Simulation summary

Ga3AlP4 (P-43m), Li on Al's site, an ordered alloy by DFT-r2SCAN (remark: this charge state isn't settled) → net atomic charge of Li from Bader analysis, defect charge state 0 0.86 e
YAl3N4 (Cm, no. 8), Li_Al, an ordered alloy, on the 2a site with 4 N neighbours at a mean 1.95 Å by DFT-r2SCAN (remark: this charge state isn't settled) → net atomic charge of Li from Bader analysis, defect charge state +2 0.87 e, net atomic charge of Li from Bader analysis, defect charge state +1 0.87 e
luzonite Ga0.75Al0.25As (P-43m, no. 215), Li_Al, an ordered alloy by DFT-r2SCAN → net atomic charge of Li from Bader analysis, defect charge state -2 0.84 e
ordered Ga0.25Al0.75P (P-43m, no. 215), Li_i, an ordered alloy by DFT-r2SCAN → net atomic charge of Li from Bader analysis, defect charge state +1 0.86 e